Al₃BS₆ (Pmn2₁, orthorhombic) by DFT-r2SCAN → formation energy -0.98 eV/atom
Cs₂AlTiO₃N (R3, rhombohedral) by DFT-r2SCAN → bulk modulus 64 GPa
Cu₄Hg₂Zn (R-3, rhombohedral) by DFT-r2SCAN → density 11.65 g/cm³, energy above competing phases 136 meV/atom, cohesive energy 2.48 eV/atom, states at Fermi level 0.33 per eV per atom
SiP (P-62c) by r2SCAN+rVV10 → formation energy -0.16 eV/atom [lab value: SiP (Cmc21): formation enthalpy = -62 kJ/mol, or -0.321 eV/atom (298 K, relative to white phosphorus)]
ThS₂ (P-3m1, trigonal) by HSE06+D3 → computed least direct gap 3.73 eV, computed band gap with spin-orbit coupling 3.58 eV, density 5.84 g/cm³, energy above competing phases 281 meV/atom [lab value: ThS2 (Pnma): density = 7.3 g/cm³ (pycnometry)]
Sc₄GeAs₃ (Cmmm, orthorhombic) by DFT-r2SCAN → computed band gap 0.00 eV
Y₂HfS₅ (Pnma, orthorhombic) by r2SCAN+rVV10 → shear modulus 52 GPa, Young's modulus 131 GPa
Rb₃PtIn (P-6m2, hexagonal) by DFT-r2SCAN → volume 53.0 Å³/atom
WO₂ (P6₃/mmc, hexagonal) by r2SCAN+rVV10 → formation energy -2.09 eV/atom [lab value: WO2 (P21/c): formation enthalpy = -570 kJ/mol, or -1.97 eV/atom (298 K)]
Ca3Al4 (Immm) by r2SCAN+rVV10 → computed band gap 0.00 eV
LaSmZr₂O₇ (Imma, orthorhombic) by DFT-HSE06 (remark: 4f levels left out) → computed band gap 5.18 eV
Zr₈Re (R-3, rhombohedral), (2-1-13) surface plane by DFT-r2SCAN → surface energy 1.72 J/m2